Computed values

| compound | space group | case | functional | remark | result |
|---|---|---|---|---|---|
| Pb3CdSeTe3 | Cm | +2% biaxial strain in the (001) plane | GLLB-SC | - | harmonic average of the effective mass of holes over crystal directions 0.359 m_e |
| orthorhombic CO2 | Cmce | - | SOGGA11 | - | harmonic average of the effective mass of holes over crystal directions 3.216 m_e |
| PSF3 | Pmn21 | at 6 GPa | r2SCAN+D3(BJ) | - | harmonic average of the effective mass of holes over crystal directions 1.410 m_e |
| tetragonal SrZrN2 | I-42d | at 6 GPa | r2SCAN-L | - | harmonic average of the effective mass of holes over crystal directions 1.028 m_e |
| monoclinic ZrO2 | - | [010]–[100] shear strain: +3% | LAK | doubtful | harmonic average of the effective mass of holes over crystal directions 2.590 m_e |
| rhombohedral Na5H4F | R-3m | -1% equibiaxial strain in (0001) | vdW-DF | - | harmonic average of the effective mass of holes over crystal directions 2.453 m_e; elastic strain energy 0.581 meV per atom; average in-plane normal stress (+ tensile, − compressive) -0.669 GPa |
| tetragonal GeS2 | P42/nmc | at 2 GPa | r²SCAN | - | harmonic average of the effective mass of holes over crystal directions 1.119 m_e |
| rhombohedral Na4CdAs2 | R-3m | +2.4% equibiaxial strain in (0001) | r²SCAN | - | harmonic average of the effective mass of holes over crystal directions 0.707 m_e; elastic strain energy 4.985 meV per atom; average in-plane normal stress (+ tensile, − compressive) 1.130 GPa |
| monoclinic LiBGeS4 | C2 | - | MS1 | doubtful | harmonic average of the effective mass of holes over crystal directions 0.833 m_e |
| delafossite CuGaO2 | R-3m | [1-100]–[0001] shear strain: +1.12% | HSE | doubtful | harmonic average of the effective mass of holes over crystal directions 2.324 m_e |
| orthorhombic InAlS2Se | Cmc21 | +3% equibiaxial strain in (010) | LMBJ | - | harmonic average of the effective mass of holes over crystal directions 1.041 m_e |
| Ba2NCl | R-3m | - | r²SCAN | doubtful: two programs disagree under PBEsol | harmonic average of the effective mass of holes over crystal directions 1.807 m_e |
| tetragonal BiScOS2 | P4/nmm | - | MS0 | doubtful | harmonic average of the effective mass of holes over crystal directions 1.533 m_e |
| ScGa2AlN4 | Pm | at 4 GPa | r²SCAN | doubtful | harmonic average of the effective mass of holes over crystal directions 1.120 m_e |
| tetragonal MgCdZn2O4 | I-4m2 | - | TASK | doubtful | harmonic average of the effective mass of holes over crystal directions 0.696 m_e |
| monoclinic La4SnPbO10 | P2/m | uniaxial strain ∥ [010]: +4.5%, transverse dimensions constant | DFT-LDA | - | harmonic average of the effective mass of holes over crystal directions 1.035 m_e |